First-principles data

Calculations on the TiSnO4 (010) surface (#65) (6.7 Å thick film) with DFT-LDA yield a surface energy per unit area of 0.82 J/m^2.

With DFT (PBE), we obtain for germanium substituting for arsenic in In2GaP2As (#156) (sublattice concentration 1/4) (remark: doubtful) a ΔE_sub of 1.19 eV.